First-principles data

PBEsol run on IrMo, (110)-oriented film, about 10 Å thick ({100} on the underlying cubic axes) finished: electronic density of states near the Fermi level (within about 0.2 eV) = 0.976 states/eV per atom